First-principles data

1. HfB2 in P6/mmm, F trapped at a vacancy of B: RPBE on rescaled r2SCAN geometries (remark: not checked against measurements) log10 of the vacancies per host atom needed to trap half of the F (100 °C) -42.6, log10 of the vacancies per host atom needed to trap half of the F (400 °C) -23.8, log10 of the vacancies per host atom needed to trap half of the F (800 °C) -15.1
2. Ti5Si3 in P63/mcm, F trapped at a vacancy of Si: PBEsol on rescaled r2SCAN geometries (remark: not checked against measurements) log10 of the vacancies per host atom needed to trap half of the F (100 °C) -3.7, log10 of the vacancies per host atom needed to trap half of the F (400 °C) -2.5, log10 of the vacancies per host atom needed to trap half of the F (800 °C) -2.0